Calculated properties

When CaAu(BF4)F6 in R-3, rhombohedral is calculated with r2SCAN+rVV10, the cell volume per atom is 13 Å^3/atom.

When CoAl3(11-26) in P6_3/mmc, hexagonal (NSP calculation) is calculated with r2SCAN, the E_vac − EF is 4.5 eV.

We ran r2SCAN+U on Y2Mg2O5 in Pnnm, orthorhombic and found that its enthalpy of formation is -3.5 eV atom⁻¹.

We ran r2SCAN on ScTi8N11 in C2/m and found that its theoretical density is 4.53 g/cc, its decomposition energy ΔEd (compound minus competing phases) is 83 meV atom⁻¹, its E_coh is 6.43 eV atom⁻¹ and its density of states at the Fermi level is 0.30 per eV per atom.

We ran r2SCAN on CoGeTeO6 in P4_2nm, tetragonal and found that its incompressibility is 209 GPa.

When Cd4(BH4)I7 in P3m1, trigonal is calculated with r2SCAN+rVV10, the enthalpy of formation is -0.5 eV atom⁻¹.

We ran HSE06 on Sr2BiGaO6 in P21/c and found that its computed band gap is 2.1 eV.

When CsBa4Ge5 in Cmcm is calculated with r2SCAN+rVV10, the surface energy for the energetically favored orientation and termination is 0.16 J/m2 and the electron work function for the energetically most favorable surface orientation and termination is 1.31 eV.